[DFT (PBEsol)] Si(001)-2×1 with all other surface sites capped by H, band of the scissor of SiH2 bonded to C and Cl (one mode per cell) at the reacting site after the step SiH2Cl2(g) → SiH2Cl* + Cl* (at the two atoms of one dimer (bare Si and bare C)), cell area 2.4 nm² (remark: not checked against measurements; the product may have lower forms): infrared intensity (per cell, field normal to the surface) = 2.5 km/mol
[r2SCAN+rVV10] a-SiO₂ surface at a coverage of 4.1 OH/nm², band of the twist of CH2 bonded to C and Si (mixed with the rock of CH3 bonded to C; the lower in wavenumber of 2 such; one mode per cell) at the reacting site after the step O-H* + Si(nPr)(OMe)3 → O-Si(nPr)(OMe)2* + MeOH, cell area 1.5 nm² (remark: not checked against measurements; one small patch, and a learned potential made the glass; the product may have lower forms): infrared intensity (per cell, field normal to the surface) = 1.7 km/mol